Calculations on the (011) surface of Ag2ZnSnSe2S2 (space group C2) with r2SCAN+rVV10 yield a specific surface energy of 0.48 J/m^2. Calculations on CaTi<sub>2</sub>SnO<sub>6</sub> (space group Pmc2<sub>1</sub>) with r²SCAN yield a calculated energy band gap of 1.73 eV.